First-principles data

r²SCAN+rVV10 predicts that C28H22N4O2 (P-1) has a C44 of 6.0 GPa, a C55 of 4.7 GPa, a C66 of 10.7 GPa, a C14 of 1.9 GPa, a C15 of 1.9 GPa and a C16 of 2.5 GPa.